First-principles data

| formula | space group | system | method | remark | result |
|---|---|---|---|---|---|
| L12-ordered Au3Cu | - | Zn_Au defect, 1/24 substitution | DFT (PBEsol) | - | ΔE_sub -0.4 eV |
| Ta5GaB2 | Fmmm, No. 69 | N_B defect, 1/8 substitution | HSE06 hybrid DFT | - | density of states within about 0.4 eV of the Fermi energy 0.305 states/eV per atom |
| RbCaBrI2 | P21/m, No. 11 | Te_Br defect, 1/6 substitution | DFT-LDA | - | theoretical max. energy gap near EF 2.605 eV; theoretical HOMO-LUMO gap 0.000 eV |
| ordered InP0.2As0.8 | Imm2, No. 44 | (100) surface plane, 6.4 Å thick film | HSE06 hybrid DFT | - | E_vac − E_CBM 4.3 eV |
| SrAuSi | P-3m1 | - | HSE06 hybrid DFT | - | density of states within about 0.4 eV of the Fermi energy 0.558 states/eV per atom |
| RbKMgH4 | I4mm | neutral K interstitial, 63-atom cell | DFT-LDA | - | theoretical max. energy gap near EF 2.845 eV; theoretical HOMO-LUMO gap 0.000 eV |
| BaCaZn2Ga2 | P-3m1, No. 164 | neutral V_Ba defect, simulation box of 24 atoms | r2SCAN meta-GGA | - | average displacement of first-nearest-neighbor atoms away from the defect site -0.004 angstrom; largest host-atom relaxation distance 0.046 angstrom |
| Mg4La5Al | P4/mmm, No. 123 | neutral Mg_Al defect, 40-atom supercell, elemental reference states | DFT (PBEsol) | - | defect formation enthalpy ΔHf 0.5 eV |
| MnFe7 | Cmmm, No. 65 | (010) surface plane, 9.8 Å thick film | MEAM (force field) | - | surface energy per unit area 2.2 J/m^2 |
| YAu8Al4 | C2/m | neutral C interstitial, 26-atom cell, from the pure elements | DFT (PBEsol) | - | defect formation enthalpy ΔHf 3.1 eV |
| Sc2S3 | P-3m1, No. 164 | atomically thin sheet, 2-layer | DFT-LDA | - | valence band maximum below the vacuum level 7.1 eV |
| Sc3CoGa3Sn2 | P-62m | (10-10) surface, 12.0 Å film | r2SCAN meta-GGA | - | density of states within about 0.2 eV of the Fermi energy 0.476 states/eV per atom |
| Y2CBr2 | R-3m, No. 166 | As_C defect, 1/7 substitution | r2SCAN meta-GGA | doubtful | total spin magnetic moment of the cell 0.000 μ_B; maximum spin magnetic moment on a single atom 0.000 μ_B |
| ZrTi4NbN6 | P2/m, No. 10 | neutral V_Ti defect (site 1 of 2), simulation box of 24 atoms | r2SCAN meta-GGA | - | density of states within about 0.4 eV of the Fermi energy 0.351 states/eV per atom |
| CrIr7 | Fm-3m, No. 225 | Au_Ir defect (next to 12 Ir), 1/28 substitution | OFR2 | doubtful | total spin magnetic moment of the cell 7.69 μ_B |
| AuAl | I4/mcm, No. 140 | (100) surface plane, 13.1 Å thick film | MVS | - | density of states within about 0.2 eV of the Fermi energy 0.233 states/eV per atom |